DFT results

compound & symmetry & system & theory & result \\
\hline
TaSiC2 & P3m1, trigonal & sheared by +0.75% between the [11-20] and [1-100] axes & PET-OMAD-S (machine-learned potential) & energy relative to the unstrained structure 0.297 meV atom⁻¹; σ_shear 0.961 GPa \\
Ge2Sb2O5 & P-3m1, trigonal & - & r2SCAN & near-Fermi-level density of states (DOS, window half-width ≈ 0.2 eV) 0.084 states/eV per atom \\
InGaP2 & P3m1 & -2.25% biaxial strain in the (10-10) plane & PBE & direction-averaged hole mass mh (harmonic mean) 0.182 m_0; energy relative to the unstrained structure 10.83 meV atom⁻¹; average in-plane stress (σxx + σyy)/2 (tensile > 0) -3.279 GPa \\
ordered MoS0.5Se1.5 & - & two-dimensional crystal & PBE & a-axis lattice constant 3.284 Å; b-axis lattice constant 5.684 Å; mean distance to the closest neighbouring atom 2.476 Å; distance between the outermost atomic planes 3.391 Å \\